r2SCAN+rVV10 predicts that adsorbed TiF₄ on hydroxylated anatase-TiO₂(001), 4.7 terminal OH/nm² (adsorbed as the whole molecule, 0.78 per square nanometre) (remark: partly dissociated, with a bond stretched by over 18%; the real surface's reconstruction is left out) has a length of the shortest adsorbate-to-surface F-Ti bond of 2.17 angstrom, a length of the shortest adsorbate-to-surface Ti-O bond of 1.92 angstrom, a shortest donor-H-to-acceptor distance in O-H···F hydrogen bonds from the surface of 1.76 angstrom and a largest change in titanium-fluorine bond length on adsorption of 0.388 angstrom.

r2SCAN+rVV10 gives SiF₄ on unpassivated TiN(100) (adsorbed as the whole molecule, 0.86 per square nanometre) a length of the shortest adsorbate-to-surface F-Ti bond of 2.31 angstrom, a length of the shortest adsorbate-to-surface Si-N bond of 1.71 angstrom and a largest change in silicon-fluorine bond length on adsorption of 0.116 angstrom.